{"compound": "ScHfZr2N", "space_group": "P2/m, monoclinic", "system": "W-for-Sc substitution (W_Sc), 1 in every 6 substituted", "method": "HSE", "substitution energy [eV]": 0.46}